Calculated properties

the gas-phase reaction InF → In + F by r2SCAN-D4//PBE0-D3(BJ) (remark: not checked against measurements; spin-orbit coupling is treated only roughly) => ΔH$_{diss}$(298 K) of the bond 523.5 kJ/mol
gas-phase reaction YCl2(SMe) → YCl2 + SMe by PBE0-D3(BJ) (remark: not checked against measurements) => ΔH$_{diss}$(298 K) of the bond 355.7 kJ/mol, ΔS$_{rxn}$ at 298 K and 1 bar 151 J/(mol K)
gas-phase reaction GaCl2(Me-amd) → GaCl2 + Me-amd, Me-amd: N,N'-dimethylacetamidinato by ωB97M-V//PBE0-D3(BJ) (remark: not checked against measurements; unsure, as CCSD(T) disagrees) => ΔH$_{diss}$(298 K) of the bond 397.0 kJ/mol, G(products) − G(reactants) at 298 K and 1 bar 345 kJ/mol, G(products) − G(reactants) at 500 K and 1 bar 306 kJ/mol, G(products) − G(reactants) at 700 K and 1 bar 268 kJ/mol
gas-phase reaction GaMe2(SiMe3) → GaMe2 + SiMe3 by ωB97M(2)//PBE0-D3(BJ) (remark: not checked against measurements) => ΔH$_{diss}$(298 K) of the bond 288.0 kJ/mol
gas-phase reaction Zr(tBu)(OMe)3 → Zr(OMe)3 + tBu by ωB97M-V//PBE0-D3(BJ) (remark: not checked against measurements) => ΔH$_{diss}$(298 K) of the bond 251.4 kJ/mol, G(products) − G(reactants) at 298 K and 1 bar 191 kJ/mol, G(products) − G(reactants) at 500 K and 1 bar 147 kJ/mol, G(products) − G(reactants) at 700 K and 1 bar 104 kJ/mol
gas-phase reaction Zr(NiPr2)4 → Zr(NiPr2)3 + NiPr2 by r2SCAN-D4//PBE0-D3(BJ) (remark: not checked against measurements; the functionals disagree widely) => ΔH$_{diss}$(298 K) of the bond 296.8 kJ/mol
gas-phase reaction SiMe3(iBu) → SiMe3 + iBu by PBE0-D3(BJ) => ΔH$_{diss}$(298 K) of the bond 352.3 kJ/mol, ΔS$_{rxn}$ at 298 K and 1 bar 191 J/(mol K)
gas-phase reaction SiMe2Cl2 → SiMe2Cl + Cl by CCSD(T)//PBE0-D3(BJ) => ΔH$_{diss}$(298 K) of the bond 476.1 kJ/mol
gas-phase reaction AlCl3(thf) → AlCl3 + THF, thf: tetrahydrofuran by ωB97M(2)//PBE0-D3(BJ) (remark: this method missed its lab check) => ΔH$_{diss}$(298 K) of the bond 154.9 kJ/mol
gas-phase reaction Rh(iPr-amd)(CO)2 → Rh(iPr-amd)(CO) + CO, iPr-amd: N,N'-diisopropylacetamidinato by r2SCAN-D4//PBE0-D3(BJ) (remark: not checked against measurements) => ΔH$_{diss}$(298 K) of the bond 245.7 kJ/mol
gas-phase reaction SiMe2(NH2)2 → SiMe2(NH2) + NH2 by ωB97M(2)//PBE0-D3(BJ) (remark: not checked against measurements) => ΔH$_{diss}$(298 K) of the bond 464.4 kJ/mol
gas-phase reaction GeCl3(NCO) → GeCl3 + NCO by CCSD(T)//PBE0-D3(BJ) (remark: not checked against measurements) => ΔH$_{diss}$(298 K) of the bond 387.6 kJ/mol
gas-phase reaction SnCl4(NH2Me) → SnCl4 + MeNH2 by ωB97M-V//PBE0-D3(BJ) (remark: not checked against measurements) => ΔH$_{diss}$(298 K) of the bond 78.0 kJ/mol, G(products) − G(reactants) at 298 K and 1 bar 33 kJ/mol, G(products) − G(reactants) at 500 K and 1 bar 2 kJ/mol, G(products) − G(reactants) at 700 K and 1 bar -29 kJ/mol
gas-phase reaction MoCl5(CO) → MoCl5 + CO by ωB97M(2)//PBE0-D3(BJ) (remark: this method missed its lab check) => ΔH$_{diss}$(298 K) of the bond 30.9 kJ/mol
gas-phase reaction Ge(NEtMe)2 → Ge(NEtMe) + NEtMe by ωB97M-V//PBE0-D3(BJ) (remark: not checked against measurements) => ΔH$_{diss}$(298 K) of the bond 283.5 kJ/mol, G(products) − G(reactants) at 298 K and 1 bar 221 kJ/mol, G(products) − G(reactants) at 500 K and 1 bar 177 kJ/mol, G(products) − G(reactants) at 700 K and 1 bar 134 kJ/mol
gas-phase reaction GeH2(SMe2) → GeH2 + Me2S by CCSD(T)//PBE0-D3(BJ) (remark: not checked against measurements) => ΔH$_{diss}$(298 K) of the bond 94.3 kJ/mol
gas-phase reaction GeMe3(OiPr) → GeMe3 + OiPr by r2SCAN-D4//PBE0-D3(BJ) (remark: not checked against measurements) => ΔH$_{diss}$(298 K) of the bond 371.2 kJ/mol
gas-phase reaction CrO2(NH2)2 → CrO2(NH2) + NH2 by ωB97M-V//PBE0-D3(BJ) (remark: not checked against measurements; unsure, as CCSD(T) disagrees) => ΔH$_{diss}$(298 K) of the bond 242.7 kJ/mol, G(products) − G(reactants) at 298 K and 1 bar 195 kJ/mol, G(products) − G(reactants) at 500 K and 1 bar 163 kJ/mol, G(products) − G(reactants) at 700 K and 1 bar 132 kJ/mol
the gas-phase reaction Ta(OH)4 → Ta(OH)3 + OH by ωB97M-V//PBE0-D3(BJ) (remark: not checked against measurements) => ΔH$_{diss}$(298 K) of the bond 425.9 kJ/mol, G(products) − G(reactants) at 298 K and 1 bar 383 kJ/mol, G(products) − G(reactants) at 500 K and 1 bar 354 kJ/mol, G(products) − G(reactants) at 700 K and 1 bar 325 kJ/mol
gas-phase reaction Sc(NHMe)3 → Sc(NHMe)2 + NHMe by ωB97M(2)//PBE0-D3(BJ) (remark: not checked against measurements) => ΔH$_{diss}$(298 K) of the bond 384.8 kJ/mol
gas-phase reaction Co(MeCp)(chd) → Co(MeCp) + chd, chd: 1,3-cyclohexadiene by PBE0-D3(BJ) (remark: not checked against measurements) => ΔH$_{diss}$(298 K) of the bond 242.3 kJ/mol, ΔS$_{rxn}$ at 298 K and 1 bar 209 J/(mol K)
gas-phase reaction TiCl3I → TiCl2I + Cl by CCSD(T)//PBE0-D3(BJ) => ΔH$_{diss}$(298 K) of the bond 378.0 kJ/mol
gas-phase reaction TeHMe → TeH + Me by r2SCAN-D4//PBE0-D3(BJ) (remark: spin-orbit coupling is treated only roughly) => ΔH$_{diss}$(298 K) of the bond 201.9 kJ/mol
the gas-phase reaction ZrEtCl3 → ZrEtCl2 + Cl by r2SCAN-D4//PBE0-D3(BJ) (remark: not checked against measurements) => ΔH$_{diss}$(298 K) of the bond 492.6 kJ/mol
the gas-phase reaction PH2(nPr) → PH2 + nPr by PBE0-D3(BJ) => ΔH$_{diss}$(298 K) of the bond 286.0 kJ/mol, ΔS$_{rxn}$ at 298 K and 1 bar 180 J/(mol K)
gas-phase reaction SiF3 → SiF2 + F by CCSD(T)//PBE0-D3(BJ) => ΔH$_{diss}$(298 K) of the bond 436.1 kJ/mol
gas-phase reaction Ta(NEt)Et3 → Ta(NEt)Et2 + Et by ωB97M-V//PBE0-D3(BJ) => ΔH$_{diss}$(298 K) of the bond 309.5 kJ/mol, G(products) − G(reactants) at 298 K and 1 bar 258 kJ/mol, G(products) − G(reactants) at 500 K and 1 bar 220 kJ/mol, G(products) − G(reactants) at 700 K and 1 bar 182 kJ/mol
the gas-phase reaction SnCl3(NCO) → SnCl3 + NCO by PBE0-D3(BJ) (remark: not checked against measurements) => ΔH$_{diss}$(298 K) of the bond 331.1 kJ/mol, ΔS$_{rxn}$ at 298 K and 1 bar 155 J/(mol K)
gas-phase reaction Ge(NMe2)3(OH) → Ge(NMe2)3 + OH by PBE0-D3(BJ) (remark: not checked against measurements) => ΔH$_{diss}$(298 K) of the bond 409.1 kJ/mol, ΔS$_{rxn}$ at 298 K and 1 bar 151 J/(mol K)
gas-phase reaction VCl3(OtBu) → VCl3 + OtBu by ωB97M(2)//PBE0-D3(BJ) (remark: not checked against measurements) => ΔH$_{diss}$(298 K) of the bond 361.5 kJ/mol
gas-phase reaction Hf(NHtBu)(OMe)3 → Hf(OMe)3 + NHtBu by ωB97M(2)//PBE0-D3(BJ) (remark: not checked against measurements) => ΔH$_{diss}$(298 K) of the bond 411.5 kJ/mol
gas-phase reaction CuCp(CO) → CuCp + CO by r2SCAN-D4//PBE0-D3(BJ) (remark: this method missed its lab check) => ΔH$_{diss}$(298 K) of the bond 257.9 kJ/mol